Compound, Symmetry, System, Theory, Remark, Formation energy [eV]
Ti₂NbBa₃O₉, "P3̄m1, #164", "neutral Nb-on-Ti antisite, 30-atom cell, from the pure elements", DFT (r2SCAN), -, 1.5
Pt2Ge, I4/mmm, "neutral Pt vacancy, 24-atom cell, Ge-rich", hybrid DFT (HSE06), doubtful: it includes the strain energy of another functional's geometry, 0.7
Sr₄GeSeI₂, "P2/m, #10", "neutral Ge vacancy, 32-atom cell, from the pure elements", r2SCAN+D3(BJ)-ATM, -, 3.0
Ca2Ag4Zn3Al, P-4m2, "neutral Ag vacancy (site 2 of 3), 30-atom cell, from the pure elements", DFT (r2SCAN), -, 0.8
CuAgZr, "P6̄m2, #187", "neutral Zr-on-Ag antisite, 36-atom cell, from the pure elements", GAM, doubtful: it includes the strain energy of another functional's geometry, 1.3
Ga₂InAs₃, "Pmm2, #25", "neutral Ga vacancy (site 2 of 3), 24-atom cell, from the pure elements", hybrid DFT (HSE06), doubtful: it includes the strain energy of another functional's geometry, 4.0
Al₃Ir₄Hf, "P4/mmm, #123", "neutral Ir vacancy, 32-atom cell, from the pure elements", hybrid DFT (HSE06), doubtful: it includes the strain energy of another functional's geometry, 2.3
Zn₂HgSTe₂, "P3m1, #156", "neutral Hg vacancy, 24-atom cell, from the pure elements", r2SCAN+D3(BJ)-ATM+SOC, doubtful: it includes the strain energy of another functional's geometry, 0.9
Hf2ZrPd4Si4, C2/m, "neutral Pd interstitial, 33-atom cell, from the pure elements", MACE-MPA-0 (machine-learned potential), -, 2.1
Sc7In, Fm-3m, "neutral Sc vacancy (next to 12 Sc), 32-atom cell, Sc-rich", DFT (r2SCAN), -, 2.4
AlPtNb₆, "Pm3̄, #200", "neutral Nb vacancy, 32-atom cell, from the pure elements", PET-MAD-S 1.6 (machine-learned potential), -, 2.3
Pb2Cd2SnSe5, C2/m, "neutral H interstitial, 30-atom cell, from the pure elements", DFT (r2SCAN), -, 1.5
ZnCd₇Se₅Te₃, "P3m1, #156", "neutral Te vacancy (site 3 of 3), 48-atom cell, from the pure elements", MACE-MPA-0+D3(BJ) (machine-learned potential), -, 2.1
Ge₁₀Si₅C, "Pm, #6", "neutral Si-on-C antisite, 64-atom cell, from the pure elements", DFT (LDA), doubtful: it includes the strain energy of another functional's geometry, -3.3
Al₂InTi₉, "P4/mmm, #123", "neutral Ti vacancy (site 2 of 4), 24-atom cell, from the pure elements", DFT-PBEsol, -, 2.3
Cs2TlMnCl6, Fm-3m, "neutral Cl vacancy, 40-atom cell, from the pure elements", SevenNet-l3i5 (machine-learned potential), -, 0.8
cubic Laves phase Pt₂Pu, -, "neutral Pu vacancy, 24-atom cell, Pt-rich", MACE-MPA-0 (machine-learned potential), -, -0.4
Zn₆S₃Se₂Te, "Cm, #8", "neutral Te-on-Se antisite (site 1 of 2), 36-atom cell, from the pure elements", r2SCAN+D3(BJ)-ATM, -, 0.9
Al₇Cu₂Y₂La, "C2/m, #12", "neutral Al vacancy (7-fold site), 36-atom cell, from the pure elements", DFT (r2SCAN), -, 2.3
ZrHf₃S₅Te₃, "Pm, #6", "neutral S vacancy (site 1 of 5), 24-atom cell, from the pure elements", vdW-DF2, doubtful: it includes the strain energy of another functional's geometry, 4.2
Mg3NbCo8, P3m1, "neutral Co-on-Mg antisite (next to 12 Co, 3 Mg and 1 Nb), 36-atom cell, from the pure elements", PET-OMat-S (machine-learned potential), -, 0.7
Co₃Ru₃WTi, "P4̄m2, #115", "neutral Co vacancy (next to 2 Co, 6 Ru, 2 Ti and 2 W), 32-atom cell, from the pure elements", DFT-PBEsol, -, 2.4
Ni₂YGeP, "I4mm, #107", "neutral P self-interstitial, 25-atom cell, from the pure elements", DFT (r2SCAN), -, 3.1
Al₅GaN₆, "P3m1, #156", "neutral Al-on-Ga antisite, 48-atom cell, from the pure elements", DFT-PBEsol, -, -1.8
SnCu₄Ba₂Sb₃, "P4̄m2, #115", "neutral Sb vacancy (5-fold site), 30-atom cell, from the pure elements", PET-OMAD-S (machine-learned potential), -, 2.6
VHfO₄, "P2/c, #13", "neutral Hf-on-vanadium antisite, 24-atom cell, from the pure elements", r2SCAN+D3(BJ), doubtful: it includes the strain energy of another functional's geometry, -2.8
Ga₆Ge₅, "R3̄c, #167", "neutral Ge-on-Ga antisite, 44-atom cell, Ga-rich", DFT (r2SCAN), doubtful, 0.7
MgCdZn5O7, R3m, "neutral O vacancy (site 2 of 7), 42-atom cell, from the pure elements", AM05, doubtful: it includes the strain energy of another functional's geometry, 4.5
ordered ZnSe₀.₇₅Te₀.₂₅, "Pmm2, #25", "neutral H interstitial, 32-atom cell, from the pure elements", HSE06+D3(BJ), doubtful: it includes the strain energy of another functional's geometry, 2.6
VTi₆Sb₂, "P6̄2m, #189", "neutral Ti vacancy (13-fold site), 27-atom cell, from the pure elements", PET-MAD-S 1.6 (machine-learned potential), -, 2.5
ZnV₄C₂S, "P6̄m2, #187", "neutral C-on-S antisite, 32-atom cell, from the pure elements", hybrid DFT (HSE06), doubtful: it includes the strain energy of another functional's geometry, 1.2
In3Ga3N4As2, Cm, "neutral In vacancy (next to 1 N), 36-atom cell, from the pure elements", PET-OMAD-S (machine-learned potential), -, -0.1